Computed values

| crystal | symmetry | theory | electronic density of states near the Fermi level (within about 0.2 eV) [states/eV per atom] |
|---|---|---|---|
| Y3AgZn2 | P-3m1 | SOGGA | 1.004 |